atomic H adlayer on the stepped Ru(10-15) surface, H coverage of 9.9 atoms/nm² | RPBE on rescaled rev-vdW-DF2 geometries (remark: the same calculation in rev-vdW-DF2 missed its lab check on pure metals) | mean adsorption energy per H atom (H taken from gaseous ½ H2, negative if exothermic): -0.44 eV
layer of atomic H on the ferromagnetic Co(0001) surface, H coverage of 10.5 atoms/nm² | BEEF-vdW on rescaled rev-vdW-DF2 geometries (remark: the same calculation in rev-vdW-DF2 missed its lab check on pure metals) | mean adsorption energy per H atom (H taken from gaseous ½ H2, negative if exothermic): -0.31 eV
atomic H adsorbed as a layer on the Si-terminated (10-12) face of TaSi2, H coverage of 9.8 atoms/nm² | BEEF-vdW on rescaled rev-vdW-DF2 geometries (remark: the same calculation in rev-vdW-DF2 missed its lab check on pure metals; metastable, as a structure with another adatom moved lies lower) | mean adsorption energy per H atom (H taken from gaseous ½ H2, negative if exothermic): -0.10 eV